Simulation summary

Calculations on ordered In₀.₅Al₁.₅O₃ (space group Cm) with DFT (PBEsol) (remark: doubtful) yield a directionally averaged hole effective mass (harmonic mean) of 1.491 mₑ. Calculations on ordered BiAl₀.₅Ga₀.₅O₃ (space group Pcc2) with r2SCAN meta-GGA yield a directionally averaged hole effective mass (harmonic mean) of 1.266 mₑ and an alloy formation enthalpy from the Pcca parent compounds BiGaO₃ and BiAlO₃ of 2.653 meV atom⁻¹. With r2SCAN meta-GGA, we obtain for Ba3PbMg2F12 (space group Amm2) a directionally averaged hole effective mass (harmonic mean) of 1.954 mₑ and an alloy formation enthalpy from the I4/mmm parent compounds Ba₂MgF₆ and Pb₂MgF₆ of -15.47 meV atom⁻¹. With vdW-DF-C09, we obtain for ordered Cs₀.₂₅Rb₀.₇₅CO (space group Amm2) (remark: doubtful) a directionally averaged hole effective mass (harmonic mean) of 3.164 mₑ. With SOGGA, we obtain for IrPTe (space group Pmn2₁) a directionally averaged hole effective mass (harmonic mean) of 0.263 mₑ, a Hill-averaged shear modulus GH of 92.65 GPa, an E_VRH of 235.6 GPa, a Poisson's ratio (Hill) of 0.271 and a polycrystalline longitudinal sound velocity of 5.335 km s⁻¹. With N12, we obtain for Tl₂HSBr (space group P2₁/m) a directionally averaged hole effective mass (harmonic mean) of 0.924 mₑ. With DFT (PBEsol), we obtain for Pb₂BiLa₃Sn₂O₁₂ (space group R3) a directionally averaged hole effective mass (harmonic mean) of 1.818 mₑ. With r2SCAN meta-GGA, we obtain for VTiO₄ (space group P2₁/m) (remark: doubtful) a directionally averaged hole effective mass (harmonic mean) of 5.856 mₑ. Calculations on Na₂CsH₂F (space group Immm) with r2SCAN meta-GGA yield a directionally averaged hole effective mass (harmonic mean) of 1.066 mₑ. With r2SCAN meta-GGA, we obtain for PtFeZr₂As₂ (space group I4̄2d) a directionally averaged hole effective mass (harmonic mean) of 1.078 mₑ. Calculations on ordered Mg₂Sn₀.₅Ge₀.₅O₄ (space group F4̄3m) with DFT (PBEsol) yield a directionally averaged hole effective mass (harmonic mean) of 0.822 mₑ, a Hill-averaged shear modulus GH of 79.14 GPa, an E_VRH of 203.4 GPa, a max. Γ phonon freq. (computed cell) of 749.3 1/cm, an alloy formation enthalpy from the Fd3̄m parent compounds Mg₂GeO₄ and Mg₂SnO₄ of 11.91 meV atom⁻¹ and a Poisson's ratio (Hill) of 0.285. With DFT-LDA, we obtain for a two-dimensional crystal of ZnSnS₂ (space group Cm) (layer number N = 1) a directionally averaged hole effective mass (harmonic mean) of 0.693 mₑ.